DFT results

With DFT-PBEsol, we obtain for a neutral As interstitial in In8P6AsSb [Pm] (32-atom cell, from the pure elements) (remark: doubtful) an energy of formation of 2.44 eV.

With DFT-PBEsol, we obtain for the neutral Ge vacancy in tetragonal Zn2Cu9Ge [P4/mmm] (48-atom simulation cell, with respect to the elemental phases) an energy of formation of 1.22 eV.

Calculations on the neutral Ga vacancy (site 6 of 6) in triclinic Ga6InP3As4 [P1] (28-atom simulation cell, with respect to the elemental phases) with PBEsol+D3(BJ) (remark: doubtful: it includes the strain energy of another functional's geometry) yield an energy of formation of 3.83 eV.

Calculations on the neutral Ca vacancy in tetragonal Zn4AgCa2Ge3 [P-4m2] (30-atom simulation cell, with respect to the elemental phases) with BEEF-vdW (remark: doubtful: it includes the strain energy of another functional's geometry) yield an energy of formation of 2.37 eV.

Calculations on a neutral Si-on-Ge antisite (site 1 of 2) in monoclinic Ge2Si9C [Cm] (48-atom simulation cell, with respect to the elemental phases) with r²SCAN+rVV10 yield an energy of formation of -0.15 eV.

Calculations on the neutral Sb vacancy (8-fold site) in monoclinic Ba7Sb4O [C2/m] (36-atom simulation cell, with respect to the elemental phases) with DFT-HSE06 (remark: doubtful: it includes the strain energy of another functional's geometry) yield an energy of formation of 3.80 eV.

Calculations on the neutral In vacancy (next to 1 Ge and 5 S) in tetragonal In4GeS3 [I4/mmm] (32-atom simulation cell, with respect to the elemental phases) with r²SCAN+SOC (remark: doubtful: it includes the strain energy of another functional's geometry) yield an energy of formation of 0.26 eV.

Calculations on the neutral In vacancy (site 1 of 3) in monoclinic Al5In3P6Sb2 [Cm] (48-atom simulation cell, with respect to the elemental phases) with DFT-PBEsol yield an energy of formation of 2.86 eV.

With DFT-PBEsol, we obtain for the neutral Sb vacancy (6-fold site) in hexagonal Pd6YSb4 [P-6m2] (33-atom simulation cell, with respect to the elemental phases) an energy of formation of 1.30 eV.

With PET-OMAD-S (machine-learned potential), we obtain for the neutral Mg vacancy (site 2 of 2) in rhombohedral Hg4CdMg2Te7 [R3m] (42-atom simulation cell, with respect to the elemental phases) an energy of formation of 3.05 eV.

Calculations on a neutral Pt vacancy (next to 10 Pt and 2 Sc) in ScPt7 [Fm-3m] (32-atom cell, Pt-rich) with r²SCAN+D3(BJ) yield an energy of formation of 1.42 eV.

Calculations on the neutral Ir vacancy in orthorhombic Zn3AuIr2 [Cmmm] (24-atom simulation cell, with respect to the elemental phases) with PET-MAD-S 1.6 (machine-learned potential) yield an energy of formation of 0.40 eV.